PET-OMAD-S (machine-learned potential) gives a neutral Mo vacancy in MoHfN (#156) (27-atom simulation cell, with respect to the elemental phases) a ΔEf of 1.93 eV.